harmonic transition-state theory on r²SCAN+rVV10//rev-vdW-DF2 gives the reaction Al(acac)Cl2* → Al(acac)Cl* + Cl* on Al/Cu-terminated θ-CuAl2(101) (acac: acetylacetonate) (remark: the same calculation in rev-vdW-DF2 missed its lab check on barriers; no saddle, as the path falls straight to the products) a decadic logarithm of the forward rate coefficient in s⁻¹ at 200 °C of 13.0, a decadic logarithm of the forward rate coefficient in s⁻¹ at 300 °C of 13.1, a decadic logarithm of the forward rate coefficient in s⁻¹ at 400 °C of 13.1, a log10 of the reverse rate constant in s⁻¹ at 300 °C, per site at unit coverages of 7.5 and a log10 of the reactive sticking coefficient at 300 °C of 0.0.
r²SCAN molecular dynamics predicts that one impact of a neutral 50 eV Ar atom on bare W(110) (incident at 30° from the normal, on a line that passes 0.55 Å from W at the top and 0.63 Å from W 2.1 Å below the top, slab at 0 K) (remark: one trajectory, not a mean) has an Ar projectile depth at deepest penetration (from the topmost host atom, positive downward) of -1.20 Å, a minimum over time of the distance from the projectile to the nearest W atom of 1.38 Å and a maximum W recoil energy in the slab of 18.61 eV.
LAK on r²SCAN geometries predicts that an H atom (neighbours Ga at 1.54 Å (which has 3 O), Ga at 2.02 Å (3 O); nearest O at 2.39 and 2.56 Å) at an O vacancy holding one H (charge -1; as H on metal; the missing O was bonded to 1 In and 2 Ga; nearest metals Ga at 1.6 Å, Ga at 2.0 Å, In at 2.2 Å, Ga at 3.3 Å and Ga at 3.3 Å) in amorphous InGaO_x (In/Ga = 1/5) (remark: such values missed their lab check, which had only other elements; a learned potential made the glass; metals trap two of the electrons, and in HSE06 such forms are almost never as stable as charge +1) has a C_Q(²H) of 0.101 MHz and an electric-field-gradient (EFG) asymmetry η of 0.04.
HSE gives the vanadium interstitial in zinc blende SiGe (an ordered alloy, charge 0, spin 1/2, about C3v symmetry, nucleus: Ge with 4 Si at 2.38 to 2.40 Å, 4.91 Å from the atom with the most spin) (remark: the ground state is unsure; the isotropic part lacks core polarization) a ⁷³Ge A-tensor principal component with the smallest absolute value of -20.3 MHz, a ⁷³Ge A-tensor principal component (second largest in magnitude) of -20.3 MHz and a principal ⁷³Ge HFCC of greatest magnitude of -25.1 MHz.
r²SCAN gives Ni solute atom at the Σ3 (112) symmetric tilt grain boundary about [1-10] in fcc Rh (solute on the Rh site 0.5 Å away from the interface plane, boundary area of 0.71 nm² per solute atom) (remark: this method missed its lab check) a segregation energy ΔE_seg from a bulk Rh substitutional site (negative if bound) of -0.02 eV.
RPBE//rev-vdW-DF2 gives (CH3)2NNH2 adsorbed on Mo(110) precovered with 2.3 (EtCp) per nm² (1.75 nm² cell) (remark: the same calculation in rev-vdW-DF2 missed its lab check on clean surfaces; the clean surface's cell may differ in width) an adsorption energy penalty vs. the clean surface (positive = weaker binding) of 1.13 eV.
r²SCAN + T-matrix and Boltzmann transport gives interstitial P in monoclinic HfO2 [P21/c] (charge +3, no free-carrier scattering, 1e20 defects/cm³, averaged over directions) (remark: this method missed its lab check on dopants that give free carriers; the defect's scattering is probably a little low; the host's anharmonic force constants fit less well than usual) a lattice thermal conductivity (T = 300 K, boundary mean free path Λb = 20 nm) of 4.24 W/mK, a lattice thermal conductivity (T = 300 K, boundary mean free path Λb = 100 nm) of 6.20 W/mK and a lattice thermal conductivity (T = 300 K, boundary mean free path Λb = 1000 nm) of 8.58 W/mK.
r²SCAN predicts that V_N–C_Si in β-Si₃N₄ [P6₃/m] (on N bonded to 3 Si at 1.74 Å on average, magnetization 1 μB per cell at charge -2 and 0 μB per cell at charge -3, not the lowest-energy form at charge -2) (remark: it has rearranged away from the named sites; the same atoms are lower as another defect; such energies were too low in their lab check) has a vertical optical emission energy, conduction band to defect, charge -2 before capture of 0.83 eV, a vertical photoionisation energy for electron release from charge state -3 of 3.02 eV, a photon energy of vertical emission on hole capture at charge -3, if radiative of 1.96 eV and a vertical optical transition energy for hole ionization at q = -2 of 4.16 eV.